- YHfTiIr2 in I-4m2: r²SCAN elastic stiffness C11 181 GPa, elastic stiffness C12 136 GPa, elastic stiffness C13 126 GPa, elastic stiffness C33 229 GPa, elastic stiffness C44 25.4 GPa, elastic stiffness C66 60.0 GPa
- CoO3V in P-1: r2SCAN+U elastic stiffness C24 11.6 GPa, elastic stiffness C25 5.4 GPa, elastic stiffness C26 1.1 GPa, elastic stiffness C34 8.6 GPa, elastic stiffness C35 9.2 GPa, elastic stiffness C36 -2.0 GPa
- AgSbYb in Pnma: r²SCAN elastic stiffness C44 28.2 GPa, elastic stiffness C55 22.4 GPa, elastic stiffness C66 29.6 GPa
- Ag3Al2Zn4 in C2/m: r²SCAN elastic stiffness C11 145 GPa, elastic stiffness C12 83.8 GPa, elastic stiffness C13 63.0 GPa, elastic stiffness C22 116 GPa, elastic stiffness C23 92.1 GPa, elastic stiffness C33 141 GPa
- AgMg3Rh2 in P4/mmm: r²SCAN elastic stiffness C11 158 GPa, elastic stiffness C12 86.4 GPa, elastic stiffness C13 71.1 GPa, elastic stiffness C33 155 GPa, elastic stiffness C44 61.2 GPa, elastic stiffness C66 74.9 GPa
- AuDyNi4 in F-43m: r²SCAN elastic stiffness C11 250 GPa, elastic stiffness C12 120 GPa, elastic stiffness C44 78.2 GPa
- Cu2ZrTeSe2 in C2/m: r²SCAN elastic stiffness C44 18.7 GPa, elastic stiffness C55 30.9 GPa, elastic stiffness C66 20.2 GPa, elastic stiffness C15 9.1 GPa, elastic stiffness C25 8.1 GPa, elastic stiffness C35 8.3 GPa
- CdCu2GeS3Se in Cm: r²SCAN elastic stiffness C46 -0.2 GPa
- Y6PtSe3S2 in C2/m: r²SCAN elastic stiffness C46 -8.1 GPa
- ScY5 in P-62m: r²SCAN elastic stiffness C11 84.4 GPa, elastic stiffness C12 31.1 GPa, elastic stiffness C13 17.1 GPa, elastic stiffness C33 92.6 GPa, elastic stiffness C44 27.8 GPa
- ScZrFe2Si2C in Cm: r²SCAN elastic stiffness C44 130 GPa, elastic stiffness C55 92.1 GPa, elastic stiffness C66 87.9 GPa, elastic stiffness C15 19.1 GPa, elastic stiffness C25 4.6 GPa, elastic stiffness C35 -17.9 GPa
- Zn2SeS in P-4m2: r²SCAN elastic stiffness C11 124 GPa, elastic stiffness C12 32.5 GPa, elastic stiffness C13 58.0 GPa, elastic stiffness C33 98.2 GPa, elastic stiffness C44 45.0 GPa, elastic stiffness C66 20.1 GPa